DFT results

CsRbGe2I6 (space group Pm) by PET-MAD-S 1.6 (machine-learned potential) => formation energy per atom -1.0 eV/atom
SrPbPI (space group Pmm2) by PBE+D3(BJ) => formation energy per atom -0.7 eV/atom
Sr2CaO3 (space group P-3m1) by revPBE+D3 => formation energy per atom -2.9 eV/atom
Pb4SnSeTe4 (space group R3m) by PBEsol => formation energy per atom -0.4 eV/atom
Cd₃SSeTe (space group Cm), ordered, space group Cm, 57% unlike pairs by PBEsol => formation energy per atom -0.5 eV/atom
YSc₂Al₃N₆ (space group Amm2) by PET-OMAD-S+D3(BJ) (machine-learned potential) => formation energy per atom -1.6 eV/atom
AuSbSe₂ (space group P3m1) by AM05 => formation energy per atom 0.2 eV/atom
Cd₂SeTe (space group R-3m) by r²SCAN => formation energy per atom -0.5 eV/atom
Ta₂ReMoP₄ (space group P3m1) by rSCAN (remark: doubtful: it includes the strain energy of another functional's geometry) => formation energy per atom -0.7 eV/atom
ScInN₂ (space group R3m) by r²SCAN => formation energy per atom -1.0 eV/atom
Pb₂ZrTiO₆ (space group Pmm2), initial symmetry Pm by r²SCAN => formation energy per atom -2.6 eV/atom
CdGa2S4 (space group Fd-3m) by PBEsol => formation energy per atom -0.6 eV/atom